DFT results

* amorphous SiO2 with 4.1 OH per nm², band of the Si-O stretch of OH bonded to Si (mixed with the motion of the slab's own bonds; symmetric Si-O stretch of OH bonded to Si; the lower in wavenumber of 2 such; one mode per cell) at the reacting site after the step O-H* + SiMe3Cl → O-SiMe3* + HCl, 1.5 nm² cell: PBEsol (remark: one small patch, and a learned potential made the glass; the product may have lower forms) mean length of the stretching bonds 1.641 Å
* monoclinic HfO2, Si_{Hf} center, charge q = 0, with off-site relaxation of Si, n_def = 1×10²⁰ cm⁻³, avg. over directions: r²SCAN + T-matrix and Boltzmann transport (remark: this method missed its lab check; the host's anharmonic force constants fit less well than usual) lattice thermal conductivity at 300 K (with only the defect's mass change) 12.2 W/(m K), lattice thermal conductivity at 300 K (with only the defect's force-constant change) 9.29 W/(m K)
* surface step HCOOH* + O* → HCOO* + OH* on an Mo(110) slab carrying 10.7 preadsorbed O atoms per nm², simulation cell of 1.12 nm² in the surface plane: harmonic transition-state theory on rev-vdW-DF2 (remark: this method missed its lab check on clean surfaces' barriers; the layer rearranges into a lower form than its reference; the layer has a lower arrangement that the search missed) log10 of the forward rate constant in s⁻¹ (200 °C, per site at unit coverages) 11.3, log10 of the forward rate constant in s⁻¹ (300 °C, per site at unit coverages) 11.7, log10 of the forward rate constant in s⁻¹ (400 °C, per site at unit coverages) 11.9
* amorphous Si2N2O surface model with NH2, OH and NH groups at respective areal densities of 1.7, 3.4 and 3.4 nm⁻², reaction N-H* + BCl3 → N-BCl2* + HCl, cell footprint 1.18 nm², gas pressure set to 10 Pa: transition-state theory on HSE06-D3(BJ)//r²SCAN+rVV10 (remark: r2SCAN+rVV10 missed its lab check on sticking probabilities; includes a surface proton's move; its edge-sharing tetrahedra may be unusually reactive; one patch of a glass that a learned potential made; the slab has a lower form; with estimated vibrations) Arrhenius activation energy of the reaction from the adsorbed state (250 °C) 0.69 eV, log10 of the rate constant of the reaction from the adsorbed state in s⁻¹ (250 °C) 6.6
* Ta(CH3O)2(NH3) adsorbed on the nitrogen-terminated (10-11) face of epsilon-phase TaN: optB88-vdW//rev-vdW-DF2 (remark: the same calculation in rev-vdW-DF2 missed its lab check) formation energy (against Ta(s), CH4(g), H2O(g), NH3(g) and H2(g)) -2.53 eV
* Ru (0001), bare, reaction Ta(NtBu)(NMe2)3 → C10H26N4Ta* + H* (by C-H scission; Ta(NtBu)(NMe2)3 = (tert-butylimido)tris(dimethylamido)tantalum), lateral cell area: 1.01 nm²: rev-vdW-DF2//r²SCAN+rVV10 (remark: r2SCAN+rVV10 missed its lab check on barriers; crowded by its periodic images) activation barrier (from the adsorbed state) 0.50 eV, transition-state energy (relative to the separated reactants) -2.78 eV
* Pca2_1 ZrO2:(Al,Ge) with 6.25% Al and 3.12% Ge on the cation sublattice and 1.56% charge-compensating V_O on the O sublattice, zero stress, single Zr29Al2GeO63 SQS, single domain, axis 1 ∥ long axis, axis 3 ∥ P (fluorite reference): HSE06 (remark: not checked against measurements; the polar phase is strongly distorted) piezoelectric constant d33 -1.1 pm/V, piezoelectric constant d31 -3.7 pm/V, piezoelectric constant d32 -3.1 pm/V, piezoelectric constant d15 -5.9 pm/V, piezoelectric constant d24 13.1 pm/V, piezoelectric constant d33,f of a clamped film (along c) -2.99 pm/V
* regular C-C bond with added F near the interface of SiO2 on the polar faces of 4H-SiC (model 4), depth 1.1 Å in the 4H-SiC, SiO2 on Si-face (0001), interface 1: r2SCAN (remark: one site in one model; the passivant doesn't stay bonded at the defect; not checked against measurements) passivation reaction energy (negative if exothermic) exchanging atoms with F2 molecules (Fermi level at mid-gap of 4H-SiC) -2.19 eV, passivation reaction energy (negative if exothermic) from HF, releasing 1/2 H2 (Fermi level at mid-gap of 4H-SiC) 0.63 eV
* In-Ga-O in the amorphous phase (In:Ga at. ratio 2:1), O atom (neighbours Ga at 1.89 Å (which has 5 O), In at 2.11 Å (4 O), In at 2.23 Å (6 O); 2.55 Å from the defect) at an O vacancy (charge +1; the missing O was bonded to 4 In; nearest metals In at 2.1 Å, In at 2.1 Å, In at 2.4 Å, In at 2.4 Å and Ga at 3.8 Å): HSE06 on r²SCAN geometries (remark: not checked against measurements; a learned potential made the glass; it may ionize in a larger cell) isotropic ¹⁷O hyperfine coupling -63.2 MHz, principal ¹⁷O hyperfine value (smallest in size) -52.7 MHz, principal ¹⁷O hyperfine value (middle in size) -53.1 MHz, principal ¹⁷O hyperfine value (largest in size) -83.8 MHz
* wurtzite GaN alloyed with Lu at 25% of the cation sites, fully relaxed, single Ga36Lu12N48 SQS: r2SCAN (remark: not checked against measurements) static permittivity perpendicular to c (at fixed strain) 10.34, static permittivity along c (at fixed strain) 12.40
* fluorine substituting for oxygen in amorphous gallium zinc oxide with Ga:Zn = 5:1, in place of an O atom that had three Ga nearest neighbors at 1.85, 1.86 and 1.96 Å: HSE06 (relaxed in HSE06) (remark: a learned potential made the glass; not checked against measurements; one site in one model; may include the glass's own relaxation) transition level below conduction band (+1/-1) -0.13 eV
* gaseous Fe(O2CH), name: (formato)iron: ωB97M-V without VV10//ωB97X-D3(BJ) (remark: a ground state's spin is unsure) dipole moment 0.31 D